Within r2SCAN, Ce20BiO42 in P-3 is found to have a compression modulus of 189 GPa.

Within r²SCAN+rVV10, ZrSn2N4 in Imma is found to have a compression modulus of 196 GPa.

Within r²SCAN+rVV10, Ba6Ga2TeO12 in Fmmm is found to have a compression modulus of 91 GPa.

KTi18Ga6C9O6 in P-31m was studied in r2SCAN, where its compression modulus equals 107 GPa.

Within r²SCAN+rVV10, LiSc2Te4 in R-3m is found to have a compression modulus of 33 GPa.

Within PBEsol, YPtPb in F-43m is found to have a compression modulus of 95 GPa.

Within r²SCAN+rVV10, LaTh2ON3 in R-3m is found to have a compression modulus of 150 GPa.

Within r²SCAN+rVV10, ordered Mg0.5Zn0.5As in Pca2_1 is found to have a compression modulus of 62 GPa.

Zr6Ru6OsAl in R-3 was studied in r2SCAN, where its compression modulus equals 198 GPa.

Within LDA, Sc2TaNb20S40 in P-1 is found to have a compression modulus of 70 GPa.

Within r2SCAN, Os4ZnAl6Si in P2_1 is found to have a compression modulus of 210 GPa.

Within r²SCAN+rVV10, radium nitrate (Ra(NO3)2) in Pa-3 is found to have a compression modulus of 20 GPa.